Simulation summary

## Fe₂Ga₂S₅ (P6₃/mmc, No. 194), atomically thin sheet, 1 layer
r²SCAN results
remark: not the ground state
magnetic moment per atom: 0.89 Bohr magnetons per atom

## HfZr₂N₃ (P-6m2, No. 187), neutral zirconium vacancy defect (Vac_Zr) (site 3 of 3), 48-atom cell, from the pure elements
HSE06 results
remark: doubtful: it includes the strain energy of another functional's geometry
defect formation energy: 4.37 eV

## Ag₃Sn, thin (100)-oriented layer, about 9 Å thick ({11-20} on the underlying hexagonal axes), with Cu for the outermost Ag
HSE06 results
theoretical energy band gap: 0.00 eV

## CdZn₂S₂Te(11-20) surface (P3m1, No. 156), 4.1 Å film
PBEsol results
E_vac − E_VBM: 5.78 eV